Calculated properties

r2SCAN+U+rVV10 run on CoSnNbO6 (P2) finished: D_calc = 6.11 g/cc, energy relative to competing phases = 56 meV/atom
r2SCAN+U+rVV10 run on YCoTiI7 (No. 2) finished: D_calc = 4.76 g/cc, energy relative to competing phases = 63 meV/atom
r2SCAN+rVV10 run on Ge3SiTe5 (P3m1) finished: D_calc = 5.95 g/cc, energy relative to competing phases = 66 meV/atom, E_coh = 3.29 eV/atom, electronic density of states at the Fermi level N(EF) = 0.31 per eV per atom
r2SCAN+rVV10 run on Y2TaPdS6 (No. 58) finished: D_calc = 5.37 g/cc, energy relative to competing phases = 136 meV/atom, E_coh = 5.53 eV/atom, electronic density of states at the Fermi level N(EF) = 0.18 per eV per atom
r2SCAN run on Mn4Ir3Al4 (No. 123) finished: D_calc = 9.36 g/cc, energy relative to competing phases = 36 meV/atom, E_coh = 5.06 eV/atom, electronic density of states at the Fermi level N(EF) = 0.44 per eV per atom
r2SCAN+rVV10 run on GaNbMoO7 (No. 4), spin-paired calculation finished: D_calc = 5.54 g/cc, E_coh = 5.93 eV/atom
r2SCAN run on Y2ZnRuO6 (P21/m) finished: D_calc = 5.88 g/cc, energy relative to competing phases = 69 meV/atom, E_coh = 5.89 eV/atom
r2SCAN run on TaW2N5 (No. 12) finished: D_calc = 10.93 g/cc, energy relative to competing phases = 144 meV/atom, E_coh = 6.61 eV/atom, electronic density of states at the Fermi level N(EF) = 0.23 per eV per atom
r2SCAN run on CsSc3In3(NO2)F20 (No. 2) finished: D_calc = 3.67 g/cc, energy relative to competing phases = 16 meV/atom, E_coh = 4.70 eV/atom
r2SCAN run on TiGe2N4 (No. 166) finished: D_calc = 5.15 g/cc, energy relative to competing phases = 67 meV/atom, E_coh = 5.12 eV/atom
r2SCAN+rVV10 run on SrGa5Sb3 (No. 215) finished: D_calc = 5.21 g/cc, energy relative to competing phases = 181 meV/atom, E_coh = 3.04 eV/atom, electronic density of states at the Fermi level N(EF) = 0.00 per eV per atom
r2SCAN run on LaSc2N3 (No. 44) finished: D_calc = 5.30 g/cc, energy relative to competing phases = 114 meV/atom, E_coh = 6.24 eV/atom
r2SCAN+rVV10 run on MoO2F (No. 123) finished: D_calc = 4.28 g/cc, energy relative to competing phases = 102 meV/atom, E_coh = 5.41 eV/atom, electronic density of states at the Fermi level N(EF) = 0.15 per eV per atom
r2SCAN run on dicobalt silicide (No. 140) finished: D_calc = 7.36 g/cc, energy relative to competing phases = 162 meV/atom, E_coh = 4.86 eV/atom, electronic density of states at the Fermi level N(EF) = 0.28 per eV per atom; vs experiment: Co2Si (Pnma): density = 7.28 g/cm³ (273 K)
r2SCAN run on InNbO3 (No. 14) finished: D_calc = 5.74 g/cc, energy relative to competing phases = 32 meV/atom, E_coh = 5.79 eV/atom
r2SCAN run on LaMoGa (No. 59) finished: D_calc = 7.03 g/cc, energy relative to competing phases = 28 meV/atom, E_coh = 4.57 eV/atom, electronic density of states at the Fermi level N(EF) = 0.57 per eV per atom